{"formula": "K–I pair (neutral atoms, isolated)", "case": "projectile: I, target: K at rest, energy: lab frame, scattering: classical, potential: repulsive part, state: lowest found", "xc": "scalar-relativistic r2SCAN", "remark": "not checked against measurements", "elastic stopping cross section at 425 eV [eV Å²]": 781, "elastic stopping cross section at 1274 eV [eV Å²]": 1360, "elastic stopping cross section at 4246 eV [eV Å²]": 2230, "elastic stopping cross section at 12737 eV [eV Å²]": 3270}
{"formula": "Be–Rh pair (neutral atoms, isolated)", "case": "projectile: Be, target: Rh at rest, energy: lab frame, scattering: classical, potential: repulsive part, state: lowest found", "xc": "scalar-relativistic r2SCAN", "remark": "not checked against measurements", "elastic stopping cross section at 109 eV [eV Å²]": 34.3, "elastic stopping cross section at 326 eV [eV Å²]": 57.6, "elastic stopping cross section at 1088 eV [eV Å²]": 86.5, "elastic stopping cross section at 3263 eV [eV Å²]": 109}
{"formula": "Ru–Hg pair (neutral atoms, isolated)", "case": "projectile: Hg, target: Ru at rest, energy: lab frame, scattering: classical, potential: repulsive part, state: lowest found", "xc": "scalar-relativistic r2SCAN", "remark": "not checked against measurements", "elastic stopping cross section at 298 eV [eV Å²]": 730, "elastic stopping cross section at 895 eV [eV Å²]": 1410, "elastic stopping cross section at 2985 eV [eV Å²]": 2750, "elastic stopping cross section at 8954 eV [eV Å²]": 4660}
{"formula": "Ne–Co pair (neutral atoms, isolated)", "case": "projectile: Ne, target: Co at rest, energy: lab frame, scattering: classical, potential: repulsive part, state: lowest found", "xc": "scalar-relativistic r2SCAN", "remark": "not checked against measurements", "elastic stopping cross section at 134 eV [eV Å²]": 128, "elastic stopping cross section at 403 eV [eV Å²]": 215, "elastic stopping cross section at 1342 eV [eV Å²]": 341, "elastic stopping cross section at 4027 eV [eV Å²]": 472}
{"formula": "an isolated pair of neutral H and I atoms", "case": "lowest electronic state found, classical scattering by the repulsive part of the potential, H striking I at rest, by laboratory energy", "xc": "scalar-relativistic r2SCAN", "remark": "not checked against measurements", "elastic stopping cross section at 101 eV [eV Å²]": 1.93, "elastic stopping cross section at 302 eV [eV Å²]": 2.69, "elastic stopping cross section at 1008 eV [eV Å²]": 3.32, "elastic stopping cross section at 3024 eV [eV Å²]": 3.22}
{"formula": "Mo–Tl pair (neutral atoms, isolated)", "case": "projectile: Mo, target: Tl at rest, energy: lab frame, scattering: classical, potential: repulsive part, state: lowest found", "xc": "scalar-relativistic r2SCAN", "remark": "not checked against measurements", "elastic stopping cross section at 147 eV [eV Å²]": 362, "elastic stopping cross section at 441 eV [eV Å²]": 690, "elastic stopping cross section at 1469 eV [eV Å²]": 1320, "elastic stopping cross section at 4408 eV [eV Å²]": 2220}
{"formula": "Cu–Ru pair (neutral atoms, isolated)", "case": "projectile: Ru, target: Cu at rest, energy: lab frame, scattering: classical, potential: repulsive part, state: lowest found", "xc": "scalar-relativistic r2SCAN", "remark": "not checked against measurements", "elastic stopping cross section at 259 eV [eV Å²]": 480, "elastic stopping cross section at 777 eV [eV Å²]": 916, "elastic stopping cross section at 2591 eV [eV Å²]": 1710, "elastic stopping cross section at 7772 eV [eV Å²]": 2820}
{"formula": "I–Au pair (neutral atoms, isolated)", "case": "projectile: Au, target: I at rest, energy: lab frame, scattering: classical, potential: repulsive part, state: lowest found", "xc": "scalar-relativistic r2SCAN", "remark": "not checked against measurements", "elastic stopping cross section at 255 eV [eV Å²]": 702, "elastic stopping cross section at 766 eV [eV Å²]": 1420, "elastic stopping cross section at 2552 eV [eV Å²]": 2770, "elastic stopping cross section at 7656 eV [eV Å²]": 4650}